Calculated properties

According to rev-vdW-DF2, splitting of chemisorbed WO2F into adsorbed WOF and an oxygen adatom on Si-terminated WSi2(112) with the tetragonal structure (remark: the saddle has no imaginary mode on a rigid slab; the surface itself rearranges; the barrier may be too low, as DFT didn't follow the whole path) has a r(W···O) of the scissile bond in the transition structure of 3.39 Å, a q_Bader(ads) at the TS of -2.20 e and a ZPE(TS) − ZPE(reactant state) of -0.02 eV.